Computed values

r2SCAN gives orthorhombic TiHfN2(010) (Pmmn, No. 59) (t_film = 6.6 Å) an electronic DOS in a window of about ±0.2 eV centered on the Fermi energy of 0.367 states/eV per atom.

optPBE-vdW predicts that tetragonal AuBa2O4(001) (I4/mmm, No. 139) (t_film = 19.3 Å) has an electronic DOS in a window of about ±0.2 eV centered on the Fermi energy of 0.130 states/eV per atom.